Calculated properties

Crystal  Symmetry  Theory  Calculated band gap [eV]
Sc2In3YN6  P3m1  SCAN  1.7